HSE06 hybrid DFT run on CoAgCu6 (space group Pmm2, no. 25) finished: formation energy = 0.10 eV atom⁻¹